| Crystal | Space group | Case | Functional | Mean outward shift of the defect site's first shell of neighbours [Å] | Largest shift of a host atom [Å] |
|---|---|---|---|---|---|
| ThCr2Si2-type Ru2BaAs2 | I4/mmm, no. 139 | neutral barium monovacancy, supercell of 25 atoms | DFT-PBE | -0.019 | 0.143 |
| Al3As2Sb | P3m1, no. 156 | neutral aluminum monovacancy (site 3 of 6), supercell of 48 atoms | DFT-PBEsol | -0.249 | 0.653 |
| Zn4MgO5 | R3m, no. 160 | neutral oxygen monovacancy (site 2 of 5), supercell of 30 atoms | DFT-PBE | -0.059 | 0.275 |
| Zn2RuLi | Fm-3m, no. 225 | neutral zinc monovacancy, supercell of 32 atoms | DFT (r2SCAN) | -0.087 | 0.151 |
| TiZr2N3 | P-3m1, no. 164 | neutral zirconium monovacancy, supercell of 24 atoms | DFT-PBEsol | 0.069 | 0.112 |
| GeSi2C2Sn | P3m1, no. 156 | neutral carbon monovacancy (next to 4 Si), supercell of 24 atoms | DFT-PBE | -0.251 | 1.349 |
| Ti2HfN3 | Immm, no. 71 | neutral nitrogen monovacancy (site 1 of 2), supercell of 30 atoms | DFT-PBE | 0.061 | 0.084 |
| ScYN2 | C2/m, no. 12 | neutral nitrogen monovacancy (next to 2 Sc and 4 Y), supercell of 32 atoms | DFT-PBE | 0.081 | 0.120 |
| GeSi2 | P-1, no. 2 | neutral silicon monovacancy (site 3 of 4), supercell of 24 atoms | DFT-PBE | -0.125 | 0.488 |
| Y2ScAlN4 | P2/m | neutral N vacancy (next to 1 Al, 2 Sc and 3 Y), 32-atom cell | DFT-PBEsol | 0.065 | 0.152 |
| Al2NP | P3m1, no. 156 | neutral nitrogen antisite on the phosphorus site, supercell of 72 atoms | DFT-PBE | -0.303 | 0.363 |
| GaIn3As4 | Amm2, no. 38 | neutral gallium monovacancy, supercell of 32 atoms | DFT-PBEsol | -0.240 | 0.327 |
| TiHf2S6 | C2/m, no. 12 | neutral sulfur monovacancy (next to 1 Hf and 2 Ti), supercell of 27 atoms | r²SCAN+D3(BJ) | 0.339 | 0.361 |
| In2Ga2AlP5 | Cm | neutral P vacancy (site 4 of 5), 30-atom cell | DFT-PBEsol | -0.309 | 0.512 |
| Ga2AlIn3P6 | P31m, no. 157 | neutral indium antisite on the phosphorus site (next to 1 Al and 3 In), supercell of 36 atoms | DFT (r2SCAN) | 0.172 | 0.352 |
| CuPt-ordered In2PAs | - | neutral arsenic monovacancy, supercell of 28 atoms | DFT-PBEsol | -0.255 | 0.494 |
| La2Cl3I3 | Amm2 | neutral La vacancy (8-fold site), 24-atom cell | DFT (LDA) | -0.042 | 1.540 |
| AgCsO | I4/mmm, no. 139 | neutral cesium antisite on the silver site, supercell of 36 atoms | DFT-PBE | 0.530 | 0.531 |
| GeSi2N4 | Pm, no. 6 | neutral nitrogen monovacancy (site 5 of 8), supercell of 28 atoms | DFT-PBEsol | -0.050 | 0.092 |
| CdHgZnTe3 | P3m1 | neutral Te vacancy (next to 1 Cd and 3 Hg), 24-atom cell | DFT (r2SCAN) | -0.319 | 2.678 |
| B1 lead selenide | - | neutral lead monovacancy, supercell of 32 atoms | DFT-PBE | 0.048 | 0.070 |
| B2 NiAl | Pm-3m | neutral Ni-on-Al antisite, 32-atom cell | DFT-PBEsol | 0.014 | 0.057 |
| wurtzite magnesium telluride | - | neutral tellurium monovacancy, supercell of 36 atoms | DFT-PBE | -0.362 | 0.521 |
| ZnMgO2 | R-3m, no. 166 | neutral magnesium monovacancy, supercell of 64 atoms | DFT-PBEsol | 0.170 | 0.171 |
| In8TeSSe6 | P3m1, no. 156 | neutral tellurium antisite on the indium site (site 2 of 8), supercell of 48 atoms | r²SCAN+D3(BJ) | 0.209 | 0.380 |
| AlInO3 | R32, no. 155 | neutral oxygen monovacancy (next to 2 Al and 2 In), supercell of 40 atoms | DFT-PBEsol | -0.094 | 0.366 |
| titanium trisulfide | P21/m, no. 11 | neutral titanium monovacancy, biaxially strained by -1% in the (001) plane, cell of 32 atoms | PBE+D3(BJ) | -0.017 | 0.230 |
| Zr2AlN | P63/mmc | neutral Al vacancy, 32-atom cell | DFT-PBE | -0.015 | 0.074 |
| SiGe | Pm, no. 6 | neutral germanium monovacancy (site 1 of 8), supercell of 32 atoms | DFT-PBE | -0.110 | 0.419 |
| AlInSc2O6 | R3, no. 146 | neutral indium monovacancy, supercell of 40 atoms | DFT (r2SCAN) | 0.153 | 0.325 |
| W3MoSe4Te4 | P3m1 | neutral Te vacancy (site 4 of 4), 36-atom cell | rev-vdW-DF2 | -0.021 | 0.029 |
| InAgAu3 | P3m1, no. 156 | neutral indium monovacancy, supercell of 30 atoms | DFT-PBE | -0.050 | 0.273 |